rhombohedral Zr2HfS6 (R-3, No. 148) by r2SCAN+D3(BJ) → calculated minimum direct energy gap 1.759 eV